DFT results

gas-phase reaction Zr(OMe)3(OiPr) → ZrH(OMe)3 + Me2CO
functional: ωB97M-V
imaginary frequency of the transition state (absolute value): 144 cm-1
C-H distance of the breaking bond at the TS: 2.087 angstrom
Zr-O distance of the breaking bond at the TS: 2.321 angstrom
length of the incipient Zr-H bond at the first-order saddle point: 1.933 angstrom

the gas-phase reaction TiEt4 + NH3 → TiEt3(NH2) + C2H6
functional: PBE0-D3(BJ)
imaginary frequency of the transition state (absolute value): 1338 cm-1
N-H distance of the breaking bond at the TS: 1.274 angstrom
Ti-C distance of the breaking bond at the TS: 2.373 angstrom
length of the incipient C-H bond at the first-order saddle point: 1.442 angstrom
length of the incipient Ti-N bond at the first-order saddle point: 2.094 angstrom

gas-phase reaction TaEt5 → TaHEt4 + C2H4
functional: ωB97M-V
imaginary frequency of the transition state (absolute value): 76 cm-1
C-H distance of the breaking bond at the TS: 2.056 angstrom
Ta-C distance of the breaking bond at the TS: 2.631 angstrom
length of the incipient Ta-H bond at the first-order saddle point: 1.784 angstrom

gas-phase reaction SiMe3(OiPr) → SiMe3(OH) + propene
functional: PBE0-D3(BJ)
imaginary frequency of the transition state (absolute value): 1790 cm-1
C-H distance of the breaking bond at the TS: 1.317 angstrom
O-C distance of the breaking bond at the TS: 2.018 angstrom
length of the incipient O-H bond at the first-order saddle point: 1.337 angstrom